First-principles data

InAu$_{2}$ (Fd$\bar{3}$m) | PET-OMat-S (machine-learned potential) | bulk modulus 87 GPa
Hg$_{2}$MgTe$_{3}$ (I$\bar{4}$m2) | SOGGA | bulk modulus 41 GPa
CaAuMnSi2 (I-4m2) | MACE-MPA-0 (machine-learned potential) | bulk modulus 79 GPa
ordered WSi$_{0.5}$Ge$_{0.5}$ (P2/m) | PET-OMAD-S (machine-learned potential) | bulk modulus 198 GPa
Mo$_{5}$Nb$_{3}$ (P4mm) | PET-MAD-S 1.6 (machine-learned potential) | bulk modulus 156 GPa
LaPd5Sn2 (I4/mmm) | DFT (PBEsol) | bulk modulus 131 GPa
ZnIn$_{2}$Zr (I4/mmm) | PET-OMat-S (machine-learned potential) | bulk modulus 71 GPa
Au3TaTe4 (P-43m) | PET-OMAD-S (machine-learned potential) | bulk modulus 25 GPa
Al$_{3}$Ir$_{2}$Rh (P4/mmm) | PET-OMat-S (machine-learned potential) | bulk modulus 214 GPa
MgCaS$_{2}$ (P4/mmm) | PET-OMat-S (machine-learned potential) | bulk modulus 65 GPa
Hg$_{3}$Zn$_{3}$Se$_{5}$Te (P3m1) | PET-OMAD-S (machine-learned potential) | bulk modulus 52 GPa
Pb$_{9}$GdLa$_{2}$ (P$\bar{3}$m1) | DFT (PBEsol) | bulk modulus 55 GPa
Sc2TaRu3Si3 (Amm2) | DFT (PBEsol) | bulk modulus 199 GPa
W$_{2}$Sn$_{2}$S$_{3}$Se$_{5}$ (Pm) | rVV10 | bulk modulus 38 GPa
KNaYScSe4 (P2/m) | PET-OMAD-S (machine-learned potential) | bulk modulus 41 GPa
Ba$_{4}$N$_{2}$FBr (R$\bar{3}$m) | DFT (PBEsol) | bulk modulus 48 GPa
Cu3TaSe3Te (R3m) | PET-OMat-S (machine-learned potential) | bulk modulus 33 GPa
Sc$_{4}$GeSe$_{2}$O (P2/m) | DFT (PBEsol) | bulk modulus 98 GPa
ZnBeSi$_{2}$Sb$_{2}$P$_{2}$ (C2) | PET-OMat-S (machine-learned potential) | bulk modulus 67 GPa
Al$_{2}$In$_{3}$AsSb$_{4}$ (R3m) | DFT (PBEsol) | bulk modulus 49 GPa
YLi$_{3}$As$_{2}$ (P$\bar{3}$m1) | DFT (PBEsol) | bulk modulus 58 GPa
Zr2CSn (R-3m) | DFT (PBEsol) | bulk modulus 128 GPa
Co$_{9}$TiTa$_{2}$ (P$\bar{3}$m1) | EAM (force field) | bulk modulus 195 GPa
SnGe$_{3}$Si$_{8}$ (P3m1) | DFT (PBEsol) | bulk modulus 80 GPa
Sr$_{4}$N$_{2}$HCl (R$\bar{3}$m) | PBE0 | bulk modulus 47 GPa
Ga$_{2}$CuPt$_{2}$ (P$\bar{3}$m1) | DFT (PBEsol) | bulk modulus 164 GPa
Ba2Ca2Au4AsP3 (Cm) | PET-OMAD-S (machine-learned potential) | bulk modulus 67 GPa
TaMoTiSe$_{6}$ (P3m1) | rVV10 | bulk modulus 43 GPa
BiAg$_{3}$ (Pmmn) | MACE-MPA-0 (machine-learned potential) | bulk modulus 61 GPa
TaWMo4 (P-3m1) | PET-OMat-S (machine-learned potential) | bulk modulus 249 GPa
Ga$_{6}$AuCa (P4/mmm) | MACE-MPA-0 (machine-learned potential) | bulk modulus 54 GPa
In$_{7}$P$_{2}$Sb$_{5}$ (R3m) | DFT (PBEsol) | bulk modulus 47 GPa